PBEsol predicts that the (11-20) facet of Ni3N (P6_322) (film thickness 11.5 Å) has a DOS near E_F (about ±0.2 eV) of 0.767 states/eV per atom.
PBE gives delta′-NbN (P6_3/mmc) a DOS near E_F (about ±0.2 eV) of 0.202 states/eV per atom and a mean Fermi velocity ⟨v_F⟩ of 4.674 10⁵ m/s.
PBEsol gives the (10-10) facet of Ti2HfN3 (P-3m1) (film thickness 10.6 Å) (remark: doubtful: the average over energy may be far from the value at the Fermi level itself, and can even change the other way) a DOS near E_F (about ±0.2 eV) of 0.449 states/eV per atom.
PBEsol predicts that the (110) facet of inverse Heusler RuMn2Si (film thickness 6.1 Å) (remark: doubtful) has a DOS near E_F (about ±0.2 eV) of 0.947 states/eV per atom, an electron spin polarization in an energy window around E_F of -1.46 % and a largest on-site spin moment of 2.724 μ_B.